Calculated properties

gaseous [GaMe2Et]2
functional: PBE0-D3(BJ)
r_min(Ga–C), centre to ligand: 1.964 Å
max. Ga-C bond length (central atom to ligand): 2.246 Å
IAO atomic charge at the Ga centre: 0.81 e
QTAIM charge on the central Ga: 1.31 e
d(M···M), M = central atom: 2.562 Å

m-ZrO₂, substitutional germanium impurity at the zirconium site, charge +1, spin 1/2, about C1 symmetry, nucleus: Zr with 7 O at 2.03 to 2.22 Å, 2.21 Å from the atom with the most spin
functional: PBEsol on HSE06 geometries
quadrupolar coupling constant of ⁹¹Zr: -37.0 MHz
Voronoi atomic spin population ρ: -0.009 electrons

α-cristobalite SiO₂(101) surface with 2.4 OSi(CH3)3 and 2.4 OH groups per nm², F atom (bonded to Hf; one of 4 alike) of intact adsorbed HfF4, surface coverage 0.61 nm⁻²
functional: r2SCAN on r2SCAN+rVV10 geometries
remark: one of several forms of this termination
net Bader charge of the fluorine atom in the ground state: -0.70 e
net Bader charge of the core-ionized fluorine atom, core-hole charge included: 0.03 e
increase in the adsorbate's Bader electron population with the core hole (an overestimate of the charge transfer): 0.11
CLS_max − CLS_min for F 1s over like atoms (initial state): 0.33 eV

gas-phase silylation reaction AlF₃ + Si₂H₆ → Al(SiH₃)F₂ + SiH₃F
functional: ωB97X-D3(BJ)
Al–F bond distance (reacting bond, first reactant): 1.64 Å
MBO(Al–F) for the reacting bond in the first reactant: 1.15
Hirshfeld partial charge on the Al atom of the first reactant: 0.86 e
Si–Si distance of the second reactant's reacting bond: 2.33 Å
Si–Si Mayer BO (reacting bond of reactant 2): 0.95
partial atomic charge (Hirshfeld) on the reacting silicon of the second reactant: 0.2 e

fluorine-terminated silicon (100) in the 2×1 reconstruction (one F at each end of every dimer), recoil ejection of F from the surface, kick 25° from the outward normal at a random open azimuth to the F atom, which has 1 F-Si bond to the surface and is outermost, 1.18 nm² cell at 0 K, one trajectory after a recoil of 7.344 eV
functional: r2SCAN molecular dynamics
magnetic moment from the spin density inside the F's atomic spheres at a simulation time of 7.65 fs: 0.00 μB
magnetic moment from the spin density inside the F's atomic spheres at a simulation time of 15.52 fs: 0.00 μB
magnetic moment from the spin density inside the F's atomic spheres at a simulation time of 27.09 fs: 0.38 μB
magnetic moment from the spin density inside the F's atomic spheres at a simulation time of 44.11 fs: 0.55 μB

TaCl5 adsorbed on hydroxylated bixbyite Y2O3(111), with 3.1 bridging OH per nm², coverage 0.52 per nm², intact
functional: HSE06-D3//r2SCAN+rVV10
remark: not checked against measurements; at best metastable, as a reacted form is lower in r2SCAN+rVV10; a bond of the surface opens
adsorption energy E_ads (negative = exothermic): -4.52 eV

gas-phase reaction Mg(SiMe3)Cl → MgCl + SiMe3
functional: a collision-limit estimate on ωB97M-V//PBE0-D3(BJ)
remark: not checked against measurements
upper bound on log10(k∞/s⁻¹) at 200 °C: -9.0
upper bound on log10(k∞/s⁻¹) at 300 °C: -4.3
upper bound on log10(k∞/s⁻¹) at 400 °C: -1.0

pre-reactive complex for gas-phase ligand exchange between MoO₂F₂ and Al(CH₃)₂Cl to form MoO₂ClF and Al(CH₃)₂F, singlet state
functional: PBE0-D3(BJ)//ωB97X-D3(BJ)
remark: not checked against measurements
ΔH_298 with respect to the isolated reactants: -92.5 kJ mol⁻¹

splitting of chemisorbed AlHBr into adsorbed AlH and a bromine adatom on Al-terminated Al₃Ti(110)
functional: RPBE//rev-vdW-DF2
remark: this method puts whole depositions too far uphill
reaction energy with each species adsorbed separately: 0.29 eV

CH₃OH(a) → CH₃O(a) + H(a) on the Mo(110) facet
functional: harmonic transition-state theory on r2SCAN+rVV10//rev-vdW-DF2
remark: the same calculation in rev-vdW-DF2 missed its lab check on barriers
log10 of the rate constant of the forward reaction in s⁻¹ at 200 °C: 11.5
log10 of the rate constant of the forward reaction in s⁻¹ at 300 °C: 11.7
log10 of the rate constant of the forward reaction in s⁻¹ at 400 °C: 11.8
log₁₀(k_−1/s⁻¹), reverse step, per site with θ = 1 for each reacting adsorbate, T = 300 °C: -3.1
log10 of the reaction probability per gas-surface collision at 300 °C: 0.0

NH₂/NH-terminated amorphous Si₃N₄ after structural rearrangement, one impact of a neutral 25 eV Ar atom, incident along the normal, aimed at a point 0.1 Å from the highest Si atom, on a line that passes 0.60 Å from H 0.7 Å above the top and 0.66 Å from N at the top, slab at 0 K, depths below the host's highest atom, negative above it
functional: r2SCAN molecular dynamics
remark: the total energy wasn't well conserved; one trajectory, not a mean; a learned potential made the glass
instantaneous slab kinetic energy (t = 1.2 fs): 0.00 eV
instantaneous slab kinetic energy (t = 7.1 fs): 0.00 eV
instantaneous slab kinetic energy (t = 13 fs): 0.05 eV
instantaneous slab kinetic energy (t = 19 fs): 1.44 eV
instantaneous slab kinetic energy (t = 24.1 fs): 4.56 eV
instantaneous slab kinetic energy (t = 26.5 fs): 7.10 eV

amorphous Ga-Zn oxide (Ga:Zn = 2:1), O atom (neighbours Ga at 1.83 Å (which has 3 O), Ga at 1.89 Å (4 O), Zn at 2.13 Å (4 O); 3.15 Å from the defect) at an O vacancy holding one H (charge 0; as H on metal; the missing O was bonded to 3 Ga; nearest metals Ga at 1.7 Å, Ga at 1.9 Å, Ga at 2.2 Å, Zn at 3.1 Å and Ga at 3.1 Å)
functional: HSE06 on r2SCAN geometries
remark: not checked against measurements; a learned potential made the glass; this form is never the stable one in HSE06
oxygen-17 isotropic hyperfine coupling (HFC): -38.7 MHz
oxygen-17 principal hyperfine parameter A of smallest magnitude: -30.2 MHz
oxygen-17 principal hyperfine parameter A of intermediate magnitude: -30.2 MHz
largest-magnitude principal value of the ¹⁷O hyperfine tensor: -55.6 MHz

an O vacancy with added 2 H near the interface of amorphous SiO2 on amorphous InGaZnO4 (model 2), 1.2 Å into the amorphous InGaZnO4 from interface 1
functional: DFT-r2SCAN
remark: one site in one model; the defect moves or rebonds away from this site; a nearby site is lower; a lower structure may be missing; the passivant doesn't stay bonded at the defect; an unsure charge correction; not checked against measurements
E_b (positive = bound) vs. 2 isolated interstitial H atoms 5.0 Å into a-InGaZnO₄, E_F at the VBM of a-InGaZnO₄: 1.14 eV
dissociation energy into 2 separate interstitial H atoms 5.0 Å into amorphous InGaZnO₄ (positive if bound), Fermi level at the conduction band minimum of amorphous InGaZnO₄: 1.14 eV

clean Ru(0001) vs. amorphous SiO₂ with 4.1 OH/nm², initial uptake of RuO4 after the inhibitor aniline (100 Pa; a layer with a one-molecule gap in each cell wherever it stays), partial pressure of the precursor: 10 Pa
functional: transition-state theory on rev-vdW-DF2//r2SCAN+rVV10 (no better than guessing on published processes)
remark: this method missed its lab check on sticking probabilities; first steps on ideal surfaces, not a film's selectivity; one patch of a glass that a learned potential made; the limits are for a further step that takes 1 s or no time; the slab has a lower form; this approach missed its lab check on selectivity; uptake on Ru(0001) may be too high
lower bound on the base-10 logarithm of the uptake rate on Ru(0001) relative to SiO₂ at 150 °C: 12.2
lower bound on the base-10 logarithm of the uptake rate on Ru(0001) relative to SiO₂ at 250 °C: 10.7
lower bound on the base-10 logarithm of the uptake rate on Ru(0001) relative to SiO₂ at 350 °C: 9.6
upper limit of log10 of the uptake rate on Ru(0001) over that on SiO₂ at 150 °C: 24.7
upper limit of log10 of the uptake rate on Ru(0001) over that on SiO₂ at 250 °C: 23.1
upper limit of log10 of the uptake rate on Ru(0001) over that on SiO₂ at 350 °C: 21.9

Ag(100) + 9.0 Cl/nm² (adsorbed on the bare surface), removal of one surface atom as Ag(g), surface area of 1.33 nm² per cell
functional: r2SCAN+rVV10
remark: not checked against measurements; a rebuilt layer, which a real surface needn't reach; an upper bound
minimum removal energy over the sites sampled, any ligands coming from the surface: 3.17 eV

clean TiSi₂(001) with the C54 structure, reaction [C5H4N]* + HfCl4 → Cl* + [C5H4N]HfCl3* at a full inhibitor layer of pyridine (bound by pyridine → C5H4N* + H*; 3.8 per nm²), less one molecule per cell,, 1.57 nm² surface unit cell, gas-phase pressure of 10 Pa
functional: transition-state theory on optB88-vdW//r2SCAN+rVV10
remark: not checked against measurements; from a constrained structure, not a true saddle; the product can fall back, so it assumes a further step that takes 1 s; the slab has a lower form; the top may be a constrained point on the way into the layer; with estimated vibrations
log₁₀ of the net reaction rate per surface site (s⁻¹) at 150 °C, side reactions ignored: -13.9
log₁₀ of the net reaction rate per surface site (s⁻¹) at 250 °C, side reactions ignored: -13.9
log₁₀ of the net reaction rate per surface site (s⁻¹) at 350 °C, side reactions ignored: -13.9

wurtzite AlN (space group P63mc), Fe on Al's site, charge +1, 4 unpaired electrons, no free-carrier scattering, 1e20 defects/cm³, averaged over directions
functional: r2SCAN + T-matrix and Boltzmann transport
remark: this method missed its lab check on dopants that give free carriers; the defect's scattering is probably a little low; leaves out scattering by the defect's spin or reorientation; sensitive to a small gap between the defect's levels
κ_lat at 300 K with boundary scattering (L = 20 nm): 27.7 W m⁻¹ K⁻¹
κ_lat at 300 K with boundary scattering (L = 100 nm): 55.4 W m⁻¹ K⁻¹
κ_lat at 300 K with boundary scattering (L = 1000 nm): 92.7 W m⁻¹ K⁻¹

anatase TiO2 (space group I41/amd), Cu on Ti's site, charge -2, spin 1/2, about C2v symmetry, nucleus: Ti with 6 O at 1.83 to 2.02 Å, 2.99 Å from the atom with the most spin, mean of 4 alike
functional: DFT-HSE06
Voronoi atomic spin population ρ: -0.001 electrons
d-orbital spin population in the atom's PAW sphere: -0.001 electrons

Si-doped polar orthorhombic Hf₀.₅Zr₀.₅O₂ (Pca2₁) with Si on 6.25% of cation sites, (001)-oriented film at -2% epitaxial strain, biaxial, one Hf₁₅Zr₁₅Si₂O₆₄ special quasirandom structure, uniform switching through the Pbcm phase, oxygen ions passing through the cation planes
functional: r2SCAN+rVV10
remark: not checked against measurements
ferroelectric switching barrier: 159.1 meV per formula unit
relative energy of the reversed state (initial state = 0, dopants not redistributed): -5.6 meV per formula unit
P_s = ΔP/2 along the c axis: 79.2 μC/cm2

gas-phase reaction [AlCl2(NMe2)]2 → 2 AlCl2(NMe2)
functional: CCSD(T)//PBE0-D3(BJ)
remark: not checked against measurements
dissociation enthalpy ΔH at 298 K: 275.3 kJ mol⁻¹

amorphous Ta₂O₅ network, one H2 molecule
functional: rev-vdW-DF2 on r2SCAN+rVV10 geometries
remark: not checked against measurements; a learned potential made the glass
E_sol (most stable site, vs. free gas, < 0 if bound, median of 5 cells): -0.06 eV

bare Ru(0001), AlCl3 adsorbed on a full inhibitor layer of butanethiol (bound by BuSH → C4H9S* + ½ H2; 5.7 per nm²), less one molecule per cell,, 1.57 nm² cell
functional: transition-state theory on optB88-vdW//r2SCAN+rVV10
remark: not checked against measurements; with estimated vibrations
activation energy for molecular desorption from the Arrhenius equation at 250 °C: 2.07 eV
log10(k_des/s⁻¹) for molecular desorption at 150 °C: -7.6
log10(k_des/s⁻¹) for molecular desorption at 250 °C: -2.9
log10(k_des/s⁻¹) for molecular desorption at 350 °C: 0.3

the gas-phase reaction Sn(NEtMe)4 → SnH(NEtMe)3 + MeN=CHMe
functional: transition-state theory on ωB97M(2)//PBE0-D3(BJ)
remark: not checked against measurements
log10 of the first-order rate coefficient at the high-pressure limit, in s⁻¹, at 200 °C: -11.4
log10 of the first-order rate coefficient at the high-pressure limit, in s⁻¹, at 300 °C: -7.1
log10 of the first-order rate coefficient at the high-pressure limit, in s⁻¹, at 400 °C: -4.1

Ge(111), with one H on each top Ge atom, etch step (*Ge)3GeH + CF2(g) → (*Ge)2GeH-CF2-*Ge (CF2 inserting into the Ge-Ge back bond), 1.25 nm² cell
functional: HSE06-D3(BJ)//r2SCAN+rVV10 with a ωB97M-V cluster correction
remark: r2SCAN+rVV10 missed its lab check on barriers
energy barrier from the adsorbed reactants to the transition state: 1.25 eV
transition state energy E_TS referenced to the free reactants: 1.14 eV
reverse barrier height: 1.91 eV
effective barrier (largest energy rise from an earlier to a later state along the pathway): 1.25 eV

amorphous 3:1:1 indium-gallium-zinc oxide, In atom (bonded to 6 O; 3.24 Å from the defect) at an O vacancy holding one H (charge +1; as H on metal; the missing O was bonded to 3 In; nearest metals In at 2.0 Å, In at 2.1 Å, In at 2.2 Å, In at 3.2 Å and Ga at 3.6 Å)
functional: DFT-r2SCAN
remark: not checked against measurements; a learned potential made the glass; without the cell's charged background, about 0.2 eV higher per unit of positive charge; with the core hole its sign may differ
initial-state ΔBE(In 1s) vs. the In mean in the defect-free film: -0.11 eV
In 1s binding energy shift in the initial-state approximation, relative to the same atom without the defect: 0.03 eV

one yttrium atom on free-standing graphene with a double vacancy whose 4 edge atoms are replaced by oxygen
functional: HSE06+rVV10 on r2SCAN+rVV10 geometries
remark: the same calculation in r2SCAN+rVV10 missed its lab check
depth of the deepest binding site below the free-atom energy (positive if bound): 4.60 eV
saddle-point energy for permeation relative to the free atom: -2.89 eV
energy relative to an adatom on the pristine sheet at its deepest site: -2.90 eV
E_TS for penetration vs. adatom on the pristine sheet: -1.20 eV

amorphous InGaZnO4 (cooled at 270 K/ps), O atom (bonded to 1 Ga and 2 Zn; 2.78 Å from the defect) at interstitial H (charge -1; as H on metal; nearest metals Ga at 1.6 Å, Ga at 2.0 Å, In at 2.6 Å, Zn at 3.5 Å and Zn at 3.5 Å)
functional: DFT-r2SCAN
remark: not checked against measurements; a learned potential made the glass; usually not the lowest form at this charge; without the cell's charged background, about 0.2 eV higher per unit of positive charge; with the core hole its sign may differ
initial-state ΔBE(O 1s) vs. the O mean in the defect-free film: -0.79 eV
O 1s binding energy shift in the initial-state approximation, relative to the same atom without the defect: -0.26 eV

Cu(100) + 7.9 Br/nm² (adsorbed on the bare surface), reaction Br(g) → Br(surface), surface area of 1.01 nm² per cell
functional: rev-vdW-DF2//r2SCAN+rVV10
remark: r2SCAN+rVV10 missed its lab check
average reaction energy from zero to this coverage: -3.07 eV

bare W(110), reaction Hf(OtBu)4 → C16H35HfO4* + H* (by C-H scission; Hf(OtBu)4 = tetrakis(tert-butoxo)hafnium) at a full inhibitor layer of butanethiol (bound by BuSH → C4H9* + S* + ½ H2; 2.7 per nm²), 1.48 nm² cell, gas at 10 Pa
functional: transition-state theory on rev-vdW-DF2//r2SCAN+rVV10
remark: not checked against measurements; an unconfirmed saddle; assumes that the H is carried off; the inhibitors move aside, over an unknown barrier; with estimated vibrations
log₁₀ of the net reaction rate per surface site (s⁻¹) at 150 °C, side reactions ignored: -16.2
log₁₀ of the net reaction rate per surface site (s⁻¹) at 250 °C, side reactions ignored: -14.5
log₁₀ of the net reaction rate per surface site (s⁻¹) at 350 °C, side reactions ignored: -13.3

w-AlN:In with In at 33.3% of cation sites, film orientation (0001), -2% biaxial strain, single quasi-random Al₃₂In₁₆N₄₈ supercell, mono-domain
functional: DFT-PBEsol
remark: the same calculation in r2SCAN+rVV10 missed its lab check
d33,f (clamped film, out-of-plane): 2.77 pm/V

the reactant complex of the gas-phase oxidative addition Ru(cymene) + H2O → RuH(cymene)(OH), triplet; cymene: p-cymene
functional: ωB97X-D3(BJ)
net charge of the first reactant fragment from Hirshfeld population analysis: -0.16 e
fragment spin population of reactant 1: 1.95

RhAl (space group Pm3̄m), Cu on Rh's site at the antiphase boundary on (110), displacement vector 1/2[11̄1], after lateral displacement from the ideal structure
functional: PBEsol on r2SCAN geometries
remark: not checked against measurements
segregation energy at the site closest to the fault plane (negative = bound): -0.771 eV